First-principles data

## tetragonal magnesium iridium indium silicide Mg$_{2}$Ir$_{5}$InSi$_{2}$ (space group P4/mbm)
r2SCAN results
real part of the dielectric constant at a wavelength of 633 nm: -3.7
imaginary part of the dielectric function at 633 nm: 15

## orthorhombic Sc$_{6}$Pd$_{5}$ intermetallic (space group Cmmm)
r2SCAN results
real part of the dielectric constant at a wavelength of 633 nm: -5.6
imaginary part of the dielectric function at 633 nm: 7.5

## orthorhombic Sc$_{3}$Ni$_{2}$Zn$_{9}$ intermetallic (space group Immm)
r2SCAN results
real part of the dielectric constant at a wavelength of 633 nm: -7.5
imaginary part of the dielectric function at 633 nm: 15

## tetragonal Pt$_{4}$In intermetallic (space group I4/m)
r2SCAN results
real part of the dielectric constant at a wavelength of 633 nm: -10
imaginary part of the dielectric function at 633 nm: 28

## ErCo3B2 (space group P6/mmm)
r2SCAN results
real part of the dielectric constant at a wavelength of 633 nm: -1.2
imaginary part of the dielectric function at 633 nm: 20

## trigonal Fe$_{2}$Ni intermetallic (space group P$\bar{3}$m1)
r2SCAN results
real part of the dielectric constant at a wavelength of 633 nm: -7.3
imaginary part of the dielectric function at 633 nm: 21

## trigonal NbTaCTe$_{2}$ (space group P3m1)
r2SCAN+rVV10 results
real part of the dielectric constant at a wavelength of 633 nm: 8.3
imaginary part of the dielectric function at 633 nm: 9.5

## orthorhombic yttrium bismuth selenide Y$_{3}$Bi$_{2}$Se (space group Immm)
r2SCAN+rVV10 results
real part of the dielectric constant at a wavelength of 633 nm: 10
imaginary part of the dielectric function at 633 nm: 8.1

## monoclinic MgPt$_{2}$ intermetallic (space group C2/m)
r2SCAN results
real part of the dielectric constant at a wavelength of 633 nm: -5.1
imaginary part of the dielectric function at 633 nm: 18

## trigonal SrYPt$_{2}$Ga$_{2}$ intermetallic (space group P$\bar{3}$m1)
r2SCAN results
real part of the dielectric constant at a wavelength of 633 nm: -9.1
imaginary part of the dielectric function at 633 nm: 11

## hexagonal BaNi$_{2}$Ga$_{9}$ intermetallic (space group P6/mmm)
r2SCAN results
real part of the dielectric constant at a wavelength of 633 nm: -12
imaginary part of the dielectric function at 633 nm: 33

## orthorhombic Sr$_{2}$Pd$_{3}$Zn$_{5}$ intermetallic (space group Ibam)
r2SCAN results
real part of the dielectric constant at a wavelength of 633 nm: -15
imaginary part of the dielectric function at 633 nm: 13

## InSe2 (space group Cmcm)
r2SCAN results
real part of the dielectric constant at a wavelength of 633 nm: 8.9
imaginary part of the dielectric function at 633 nm: 5.1

## orthorhombic thorium cobalt carbide Th$_{2}$CoC (space group Cmcm)
r2SCAN results
real part of the dielectric constant at a wavelength of 633 nm: -1.5
imaginary part of the dielectric function at 633 nm: 23

## tetragonal Pt$_{2}$FeAl intermetallic (space group P4/mmm)
r2SCAN results
real part of the dielectric constant at a wavelength of 633 nm: -5.3
imaginary part of the dielectric function at 633 nm: 24

## Au3Sn2Bi (space group P21/m)
r2SCAN results
real part of the dielectric constant at a wavelength of 633 nm: -29
imaginary part of the dielectric function at 633 nm: 19

## monoclinic Ba$_{2}$Ag$_{2}$In intermetallic (space group C2/m)
r2SCAN results
real part of the dielectric constant at a wavelength of 633 nm: -4.5
imaginary part of the dielectric function at 633 nm: 14

## orthorhombic Fe$_{3}$Ni$_{4}$ intermetallic (space group Immm)
r2SCAN results
real part of the dielectric constant at a wavelength of 633 nm: -4.3
imaginary part of the dielectric function at 633 nm: 28

## orthorhombic magnesium nickel germanide Mg$_{3}$Ni$_{2}$Ge$_{3}$ (space group Cmcm)
r2SCAN results
real part of the dielectric constant at a wavelength of 633 nm: -3.1
imaginary part of the dielectric function at 633 nm: 18

## Y3RuPd2 (space group P4/mmm)
r2SCAN results
real part of the dielectric constant at a wavelength of 633 nm: -5.4
imaginary part of the dielectric function at 633 nm: 14